crystal & case & functional & remark & potential energy U, with U = 0 for the slab at rest and the projectile infinitely far away [eV] \\
\hline
Si(111) fully capped with H on top Si sites, 5.2 nm⁻² of which have been exchanged for Br & one impact of a neutral 25 eV Ar atom, θ$_i$ = 0°, b = 0.73 Å from Br at +2.2 Å and 0.72 Å from Si at 0 Å relative to the top, T$_{slab}$ = 0 K, at max force on the projectile & PBEsol on r2SCAN geometries & not checked against measurements; one trajectory, not a mean & 13.97 \\
pristine monoclinic HfO$_2$($\bar{1}$11) & one impact of a neutral 25 eV C atom, perpendicular incidence, aimed 0.1 Å off the highest Hf atom, path 1.69 Å from O (at the top) and 0.10 Å from Hf (0.9 Å below the top), substrate at 0 K, at maximum force on the projectile & DFT (r2SCAN) & not checked against measurements; one trajectory, not a mean & 22.13 \\
α-cristobalite SiO2(101) with 4.9 F per nm² & one impact of a neutral 50 eV Ar atom, incident along the normal, aimed at a point 0.1 Å from the highest Si atom, on a line that passes 0.72 Å from F 1.3 Å above the top and 0.10 Å from Si 0.1 Å below the top, slab at 0 K, at the moment of the greatest force on the projectile & DFT (r2SCAN) & not checked against measurements; one trajectory, not a mean & 14.28 \\
rearranged a-Si$_3$N$_4$ slab with NH$_2$ and NH species & one impact of a neutral 25 eV O atom, incidence along the surface normal, lateral distance 1.12 Å to the N atom 4.2 Å below the top and 0.41 Å to the Si atom 5.2 Å below the top, slab temperature 0 K, at peak projectile force & r2SCAN+rVV10 on r2SCAN geometries & not checked against measurements; one trajectory, not a mean; a learned potential made the glass & 11.35 \\